tetragonal intermetallic CeAu2Sn2 (#139); r2SCAN meta-GGA; R(589 nm): 56.73 %; n(589 nm): 3.233; optical extinction coefficient at a wavelength of 589 nm: 3.459; n(193 nm): 1.060; optical extinction coefficient at a wavelength of 193 nm: 1.879
tetragonal ThCuPO (#129), +2% (110) biaxial strain; WC; R(589 nm): 46.10 %; n(589 nm): 4.448; optical extinction coefficient at a wavelength of 589 nm: 1.824; n(193 nm): 2.060; optical extinction coefficient at a wavelength of 193 nm: 2.137